Within DFT-PBEsol, the orthorhombic Cu<sub>2</sub>GeSTe<sub>2</sub>(100) surface [Imm2, No. 44] (6.2 Å thick film) is found to have a workfunction of 4.9 eV.
Within SevenNet-l3i5 (machine-learned potential), trigonal Rb<sub>2</sub>RhF<sub>6</sub> [P-3m1, No. 164] is found to have a formation energy from the elements of -2.3 eV atom⁻¹.
C on the S site (C<sub>S</sub>) (site 4 of 5) in monoclinic ZnS [Cm, No. 8] (on 1 of 20 sublattice sites) was studied in DFT-PBEsol, where its substitution energy equals 6.0 eV.
Within DFT-r2SCAN, tetragonal NbNi<sub>14</sub>Zn [P4/mmm, No. 123] is found to have a unit-cell parameter a of 4.999 angstrom and a c-axis lattice parameter of 7.071 angstrom.